Simulation summary

reaction Ru(CH2CHCHCH2)(PhEt)* → Ru(PhEt)* + CH2CHCHCH2* on Ru(10-15) precovered with 11.8 H per nm², 1.69 nm² cell, PhEt: ethylbenzene by rev-vdW-DF2 => transition-state Ru–C bond length for the bond being broken 3.04 Å, TS imaginary mode frequency with a frozen slab (absolute value) 74 cm⁻¹, Bader charge on the adsorbate in the transition state (net) -0.33 e, ZPVE correction to the forward barrier height -0.02 eV
a C dangling bond (backed by three C, a C on a Si site of the top layer) with added O near the interface of SiO2 on the polar faces of 4H-SiC (model 4), 1.1 Å into the 4H-SiC from interface 1, the Si face, (0001), of 4H-SiC against SiO2 by DFT-r2SCAN (remark: one site in one model; a lower structure may be missing; the defect moves or rebonds away from this site; its depth differs with its charge; the same calculation in HSE06 missed its lab check) => position of the 0/-1 charge transition level relative to the valence-band maximum of 4H-SiC 1.38 eV
amorphous 2:1:2 indium-gallium-zinc oxide, O atom (neighbours Ga at 1.87 Å (which has 4 O), In at 2.08 Å (5 O), In at 2.19 Å (6 O); 3.76 Å from the defect) at an O vacancy (charge 0; the missing O was bonded to 2 In, 1 Ga and 1 Zn; nearest metals Zn at 1.5 Å, Ga at 1.6 Å, In at 2.7 Å, In at 2.7 Å and Zn at 3.2 Å) by r²SCAN with a full core hole (remark: such values missed their lab check; a learned potential made the glass) => O K-edge XAS onset shift vs. the same atom in the defect-free structure -0.34 eV, centre-of-gravity shift of the O K-edge absorption spectrum with respect to the same atom in the defect-free cell 0.11 eV
B solute at the Σ13(320)[001] symmetric tilt grain boundary of fcc Cu, interstitial segregant, 1.45 atoms/nm² of boundary by PBEsol + Landauer transport (remark: the same calculation in r2SCAN missed its lab check on pure metals' clean boundaries; may not be converged) => added area-specific resistance vs. the undoped boundary 0.057 fΩ m², resistance–area product (RA) 0.173 fΩ m², mean probability of electron backscattering at the interface 16.8 %, specific Landauer conductance (per unit area) 0.9707 ×10¹⁵ S/m²
oxygen adatom on fluorine-precovered rhodium (111) (9.9 × 10¹⁴ F atoms/cm²), surface cell area 1.01 nm² by optB88-vdW//rev-vdW-DF2 (remark: the same calculation in rev-vdW-DF2 missed its lab check on clean surfaces) => energy of formation from H2O(g) and H2(g) 0.75 eV, adsorption energy difference from the bare surface (positive if weaker) 0.59 eV
bare RuAl(110), C atom (bonded to H and 2 C) of intact adsorbed NiCp2, coverage 1.00 per nm² by RPBE ΔSCF on r²SCAN+rVV10 geometries (remark: its lab check passed, but had no case like this; partly dissociated, with a bond stretched by over 18%) => C 1s core-level binding energy relative to EF (calibrated against one experimental peak) 283.53 eV
dissociation of adsorbed H2 into 2 H adatoms on Mo(321) with C6H6 preadsorbed at 1.8 nm⁻², surface cell area 1.67 nm² by rev-vdW-DF2 (remark: this method missed its lab check on clean surfaces' barriers; the clean surface's cell may differ in width) => difference in gas-referenced transition-state energy between the covered and clean surfaces (covered − clean) 0.10 eV
amorphous InZnO_x (In/Zn = 1/5), In atom (bonded to 5 O; 3.94 Å from the defect) at interstitial H (charge -1; as H on metal; nearest metals Zn at 1.6 Å, Zn at 1.8 Å, Zn at 2.2 Å, Zn at 3.3 Å and Zn at 3.3 Å) by DFT-r2SCAN (remark: such values missed their lab check, which had only other elements; a learned potential made the glass; usually not the lowest form at this charge; includes a lasting rearrangement of the glass) => ¹¹⁵In C_Q 331 MHz, asymmetry parameter η of the electric field gradient tensor 0.65
the aqueous cleavage of the Si-O bond of Si(NH2)2(OH)-OSiH3 (a cluster model of silicon oxynitride) by H3PO4 with H3O⁺, 3 further explicit waters, etchant at 1 mol/L, its parts already together, associative path by r²SCAN-D4/SMD//B3LYP-D4 (remark: this method missed its lab check) => Gibbs energy of the eighth transition state relative to the separated reactants (Si-O breaks, 25 °C) -37.5 kJ/mol, ΔGPC relative to isolated reactants (T = 25 °C) -79.0 kJ/mol
exchange reaction PtF6(g) + TiCl4(g) → PtClF5(g) + TiCl3F(g) by transition-state theory with Eckart tunneling on ωB97M-V//ωB97X-D3(BJ) (remark: not checked against measurements; in ωB97M-V at 300 °C it's limited by collisions, so only an upper bound; overstated, as the saddle lies below the reactants; the pair may be trapped as a complex; strong spin-orbit coupling is left out) => log10 of the ratio of reaction rate to collision rate at 100 °C in the high-pressure limit 0.0, log10 of the ratio of reaction rate to collision rate at 200 °C in the high-pressure limit 0.0, log10 of the ratio of reaction rate to collision rate at 300 °C in the high-pressure limit 0.0, log10 of the ratio of reaction rate to collision rate at 400 °C in the high-pressure limit -0.1
dehydrated amorphous SiO2 with strained, exposed Si sites and 1.4 free OH/nm², C atom (bonded to 3 H and N; one of 10 alike) of intact adsorbed Ta(NMe2)5, surface concentration Γ = 0.69 nm⁻² by r²SCAN+rVV10 (remark: one small patch, and a learned potential made the glass; the surface is metastable, as it has a lower form; at best metastable, as a reacted form is lower) => minimum bond distance r_min(C–H) 1.09 Å, longest C-H bond distance 1.10 Å, bonded C–N distance 1.45 Å, Δz above the uppermost heavy atom of the adsorbate-free surface 2.0 Å
silicon (100) surface (2×1) whose dimers each carry one hydrogen atom and one OH group, with all the groups on the same side of the row, surface O atom (bonded to Si, and to Mo of the adsorbate; 0.1 Å above the adsorbate-free surface's top heavy atom) beside reacted Mo(NtBu)2(NMe2)2 (turned into C12H31MoN4 (with H from the slab, on O)), surface concentration Γ = 0.42 nm⁻² by HSE06 ΔSCF on r²SCAN+rVV10 geometries (remark: its lab check passed, but had no case like this; the surface is metastable, as it has a lower form; other products may be lower) => O 1s BE (vs. E_vac of the adsorbate-free surface, one-point calibration to experiment) 534.64 eV